Calculated properties

With PBE+D3(BJ), we obtain for a freestanding sheet of tin ditelluride (SnTe2) (two layers, turned 180°, Te over Sn) (remark: doubtful) a density of states N(E) averaged over approximately E_F ± 0.2 eV of 0.482 states/eV per atom.
With LDA, we obtain for a freestanding sheet of niobium diselenide (NbSe2) (two layers, turned 180°, Se over a hollow) a density of states N(E) averaged over approximately E_F ± 0.2 eV of 0.866 states/eV per atom.